Calculated properties

| Crystal | System | Method | Remark | E_bind(3 H) referenced to free atoms, positive for binding, q = +3 for both initial and final states [eV] | E_bind(3 H) referenced to free atoms, positive for binding, q = +1 for both initial and final states [eV] | E_bind(3 H) referenced to free atoms, positive for binding, q = 0 for both initial and final states [eV] | Total binding energy with respect to 3 isolated H atoms (positive = stable), Fermi level at the a-In2O3 conduction band edge [eV] |
|---|---|---|---|---|---|---|---|
| complex of one indium vacancy and 3 hydrogen atoms near the a-HfO2/a-In2O3 interface | 3.0 Å into the amorphous In2O3 from interface 1 | HSE | one site in one model; includes a wider rearrangement of the stack; not checked against measurements | 13.09 | 12.13 | 13.02 | 12.39 |